First-principles data

Within optPBE-vdW, tetragonal BaHgGa2Al (space group I-4m2, No. 119) is found to have a formation energy of -0.38 eV/atom.
monoclinic Mg4ZnCdS6 (space group C2/m, No. 12) was studied in hybrid DFT (HSE06), where its formation energy equals -1.26 eV/atom.